First-principles data

formula; space group; method; remark; ΔEf [eV atom⁻¹]
TiPtSi; Pnma, no. 62; r2SCAN+D3(BJ)-ATM+SOC; doubtful: it includes the strain energy of another functional's geometry; -1.08
KYSn₂O₆; P4/mmm, no. 123; DFT (PBEsol); -; -2.15